Computed values

## a-In-Zn-O (cation ratio In:Zn = 1:3), O atom (bonded to 1 In and 3 Zn; 2.44 Å from the defect) at interstitial H (charge -1; as a hydroxyl; nearest metals Zn at 2.4 Å, Zn at 2.4 Å, Zn at 2.7 Å, Zn at 2.8 Å and Zn at 2.9 Å)
r2SCAN meta-GGA results
remark: not checked against measurements; a learned potential made the glass; it may ionize in a larger cell; metals trap two of the electrons, and in HSE06 such forms are almost never as stable as charge +1; includes a lasting rearrangement of the glass; without the cell's charged background, about 0.2 eV higher per unit of positive charge; with the core hole its sign may differ
O 1s XPS binding energy shift (initial-state approximation) referenced to the mean of all O sites in the defect-free film: -0.09 eV
defect-induced initial-state shift in the O 1s binding energy of the same atom: -0.05 eV